Calculated properties

With DFT-r2SCAN, we obtain for AlBP₂ [P3m1] (+0.5% uniaxial strain along [1-100]) a lowest optical phonon frequency at Γ (imaginary shown as negative) of 138.2 cm⁻¹, an average κ_L at 300 K of 55.49 W/(m·K), a κ_lat ⊥ c at 300 K of 56.00 W/(m·K), a c-axis lattice thermal conductivity at 300 K of 54.46 W/(m·K) and an average lattice thermal conductivity of the isotopically pure crystal at 300 K of 56.24 W/(m·K).

With mBEEF, we obtain for RuRh₂Pt [I4̄m2] (+1.5% uniaxial strain along [001]) a volume of 14 Å3/atom.

With DFT-PBEsol, we obtain for CdHgZn₂S₄ [R3m] a CBM effective mass of 0.10 m_0.

Calculations on MgGa₂SnN₄ [I4̄2m] with mTASK yield a directional harmonic mean hole mass ⟨1/m_h*⟩⁻¹ of 0.423 m_0.

With DFT-r2SCAN, we obtain for HfZr3Ir4As4 [P-43m] a volume of 19 Å3/atom.

With DFT-PBEsol, we obtain for CaTa₂O₆ (calcium metatantalate) [C2/m] a static refractive index n(0) averaged over directions of 2.007.

With AM05, we obtain for YCo2P2 [I4/mmm] (-2.4% biaxial strain in the (100) plane, other dimensions held) an electronic DOS in a window of about ±0.2 eV centered on the Fermi energy of 0.545 states/eV per atom, a spin polarisation near the Fermi level of -13.48 % and a largest single-site spin moment (m_max) of 0.547 μ_B.

Calculations on FeNi₅ [P6̄2m] with HISS yield a magnetic moment of 1.2 μ_B/atom.

Calculations on InCrO₂ [R3̄m] (+1.5% biaxial strain in the (11-20) plane) with DFT-r2SCAN (remark: doubtful) yield a spin polarisation near the Fermi level of 26.00 %.

Calculations on ordered Zr₀.₂₅Ti₀.₇₅Zn [P4mm] with PET-MAD-S 1.6 (machine-learned potential) yield a ΔE_f of -0.2 eV/atom.

Calculations on KInS [P21/m] (+3% biaxial strain in the (001) plane, other dimensions held) with DFT-r2SCAN (remark: without LO-TO splitting) yield a top zone-centre optical mode of 217 cm⁻¹.

With PET-OMat-S+D3(BJ) (machine-learned potential), we obtain for geikielite (MgTiO3) [R-3] (+2% biaxial strain in the (11-20) plane) a strain energy per atom of 7.284 meV per atom and an average of the two in-plane principal stresses (tension taken as positive) of 5.503 GPa.

Calculations on GaAlB₃N₅ [R3m] (+0.75% biaxial strain in the (0001) plane) with DFT-r2SCAN yield a lowest optical phonon frequency at Γ (imaginary shown as negative) of 132.3 cm⁻¹, an ε_∞ (isotropic average) of 4.809, a static refractive index n(0) averaged over directions of 2.193 and a birefringence (n_e − n_o) of -0.018.

Calculations on CaY2Al9 [R-3m] with DFT-PBEsol (remark: without LO-TO splitting) yield a top zone-centre optical mode of 383 cm⁻¹.

Calculations on CsK2Au3Bi2 [R-3m] with r2SCAN+SOC yield a ΔE_f of -0.4 eV/atom.

Calculations on TaZn₆Al [P4/mmm] with DFT-PBEsol yield an electronic DOS in a window of about ±0.2 eV centered on the Fermi energy of 0.371 states/eV per atom, a modulus of rigidity (Hill average) of 58.27 GPa, a VRH Young's modulus of 149.1 GPa, an elastic constant C11 of 174.5 GPa, an elastic constant C12 of 92.81 GPa and an elastic constant C13 of 81.14 GPa.

Calculations on BaGeS₂ [Pm] with DFT-PBEsol yield a bulk elastic modulus of 44 GPa.

With DFT-r2SCAN, we obtain for CsSiS₃ [P1̄] (-0.75% uniaxial strain along [100]) a lowest optical phonon frequency at Γ (imaginary shown as negative) of 52.57 cm⁻¹, an ε_∞ (isotropic average) of 4.240 and a static refractive index n(0) averaged over directions of 2.059.

With MACE-MPA-0 (machine-learned potential), we obtain for Li₇Sb [P6̄m2] a volume of 19 Å3/atom.

With DFT-PBEsol, we obtain for chalcopyrite magnesium germanium arsenide a volume of 25 Å3/atom.

Calculations on TaWSe₃Te [Pm] with r2SCAN+D3(BJ) yield a lattice parameter a of 5.960 Å, a lattice parameter b of 3.439 Å, a unit-cell edge length c of 6.882 Å, a ρ_calc of 8.960 g/cm^3, an avg. NN distance r_NN of 2.575 Å and a Te–neighbour distance averaged over the 3 closest atoms of 2.745 Å.

Calculations on Ti₄IrAg [P4/mmm] with DFT (LDA) yield an electronic DOS in a window of about ±0.2 eV centered on the Fermi energy of 0.554 states/eV per atom.

Calculations on Sr₂LaTaSe₆ [R3̄] with GAM yield a volume of 31 Å3/atom.

Calculations on ordered Ge₂.₅Si₀.₅N₄ [F4̄3m] (+1.5% biaxial strain in the (111) plane) with DFT-r2SCAN yield a computed minimum direct energy gap of 2.264 eV.

With DFT-HSE06, we obtain for MgCdO2 [R-3m] (+1% biaxial strain in the (0001) plane) a volume of 11 Å3/atom.

Calculations on Ba2SrCaAg [P4/mmm] with DFT-PBEsol yield a bulk elastic modulus of 17 GPa.

Calculations on CoRh₂Pd [I4̄m2] with DFT-PBEsol yield an elastic constant C12 of 203.0 GPa, an elastic constant C13 of 181.7 GPa, an elastic constant C33 of 356.0 GPa, an elastic constant C44 of 149.7 GPa, a largest single-site spin moment (m_max) of 1.872 μ_B and a Poisson's ratio from the Hill-averaged bulk and shear moduli of 0.292.

With DFT (LDA), we obtain for Ga₂SSe₂ [Cm] a CBM effective mass of 0.14 m_0.

Calculations on V₃Si (trivanadium silicide) [P4/mmm] with DFT-PBEsol yield an ab-plane electron-phonon resistivity at 300 K of 44.34 μΩ·cm, a phonon-limited electrical resistivity ρ_c at 300 K of 33.93 μΩ·cm, an electron-phonon coupling constant λ of 0.533 and a mean free path l_e of conduction electrons at 300 K of 2.800 nm. Measurements on V3Si (A15, Pm-3n) find an electron–phonon coupling constant of 1.1. Measurements on V3Si (cubic, Pm-3n) find a resistivity of 97 μΩ cm.

With DFT-PBEsol, we obtain for Cs₂SeCl₄Br₂ [I4/mmm] (remark: without LO-TO splitting) a top zone-centre optical mode of 262 cm⁻¹.

With MACE-MPA-0 (machine-learned potential), we obtain for SrMgAuGa [R3m] a bulk elastic modulus of 26 GPa.

With DFT-r2SCAN, we obtain for Cd₂SnO₄ (cadmium stannate) [Pbam] (+1.5% uniaxial strain along [001]) a longest O–X distance (X = first-shell neighbor) of 2.443 Å and an average transverse strain of -0.460 %.